RbCu₄P₃ [#166] / MACE-MPA-0 (machine-learned potential) / energy of formation -0.11 eV/atom
Pt₅AlP [#123] / MACE-MPA-0 (machine-learned potential) / energy of formation -0.61 eV/atom
Zr₃Nb₂WN₆ [#156] / BLYP (remark: doubtful: it includes the strain energy of another functional's geometry) / energy of formation -1.32 eV/atom
ZrAgGa [#107] / OFR2 / energy of formation -0.27 eV/atom
NaAgSe [#67] / r²SCAN (remark: doubtful: it relaxed to a cell whose proportions differ from the given one's by over 8%) / energy of formation -0.68 eV/atom
YAgOTe [R-3m] / GGA-PBEsol / energy of formation -1.74 eV/atom
KMgAuSe₂ [#13] / r²SCAN / energy of formation -1.09 eV/atom
InGaY₄N₆ [#8] / r2SCAN+SOC (remark: doubtful: it includes the strain energy of another functional's geometry) / energy of formation -1.24 eV/atom